compound; symmetry; theory; result
monoclinic Cs₂Ca₂NpO₆; C2/m; r2SCAN; "nearest neighbours (Np–O) 2.08 Å; nearest neighbours (Ca–O) 2.37 Å; nearest neighbours (Cs–O) 3.02 Å"
cubic NiAuSb; F4̄3m; HSE06; theoretical band gap 0.00 eV
VZnGa; P4/nmm; r2SCAN; "unscreened plasma energy of free electrons 3.66 eV; least unscreened plasma energy over polarisations 2.59 eV; lowest plasmon 15.91 eV; sunlight absorbed by an opaque piece 40 %; daylight through a 10 nm film 11 %; width of hyperbolic range 0.00 eV"
monoclinic ScNb₂O₆; P2₁/c; r2SCAN; "quadrupole coupling size (Nb) 22.5 MHz; highest NQR line (Nb) 3.70 MHz"
monoclinic FePt₃Al; C2/c; r2SCAN; elastic constant (C46) -18.4 GPa
Ca2Cu2Ge3; Cmcm; r2SCAN; "absorption of a small sphere in water (400 to 700 nm) 11 μm²/μm³; absorption of a small sphere in water (700 to 1350 nm) 9.4 μm²/μm³"
tetragonal BaCo₂GeAs; I4mm; r2SCAN; bulk modulus 64 GPa
monoclinic NaLiSiAs₂; C2/m; r2SCAN; energy of formation -0.46 eV per atom
orthorhombic Y₅Ge₄; Cmce; r2SCAN; "plasma frequency 2.21 eV; rms Fermi velocity 3.33 ×10⁵ m/s; resistivity times mean free path 35.8 ×10⁻¹⁶ Ω m²; lowest plasma frequency 0.68 eV; highest plasma frequency 2.71 eV; resistivity times mean free path along best axis 23.9 ×10⁻¹⁶ Ω m²"
hexagonal RbZn₄SbO₇; P6₃mc; r2SCAN; "quadrupole coupling size (Sb) 8.31 MHz; highest NQR line (Sb) 2.49 MHz"
monoclinic Ca₂BiAlO₆; P2₁/c; r2SCAN; "energy above hull 16 meV/atom; cohesive energy 5.22 eV/atom; density 5.84 g/cm³; formation energy with spin-orbit coupling -2.460 eV/atom"
orthorhombic Y₂AgAl; Pmma; r2SCAN; "interband ε2 (3 eV) 12; interband ε2 (5 eV) 4.9"
orthorhombic NbRuSi; Ima2; r2SCAN; "absorption of a small sphere in water (400 to 700 nm) 9.4 μm²/μm³; absorption of a small sphere in water (700 to 1350 nm) 3.8 μm²/μm³"
Ti3TaAl2; P-3m1; r2SCAN; "interband ε2 (3 eV) 18; interband ε2 (5 eV) 7.2"
monoclinic Cm₄TiO₄Se₄; C2/m; r²SCAN shifted to the HSE06 gap; "refractive index at 589 nm (along b) 2.09; refractive index at 589 nm (along c) 2.68; refractive index at 589 nm (perpendicular to the bc plane) 2.77"
Li3CuSe2; Ibam; r2SCAN; mean electron mass 0.38 electron masses